First-principles data

- gaseous ZrCl2(NEtMe)⁺, singlet, rearranged, cation of: dichloro(ethylmethylamido)zirconium: ωB97X-D3(BJ) shortest zirconium–chlorine distance 2.290 Å, r(Zr-N) 1.922 Å
- gaseous ZrCl4(OH2)⁻, doublet, anion of: aquatetrachlorozirconium: ωB97X-D3(BJ) minimum Zr–Cl distance between central atom and ligand 2.423 Å, longest Zr(center)–Cl(ligand) distance 2.480 Å, r(Zr-O) 2.446 Å, narrowest Cl–Zr–Cl angle 94 °, largest Cl–Zr–Cl bond angle 137 °, minimum bond angle θ(Cl–Zr–O) 74 °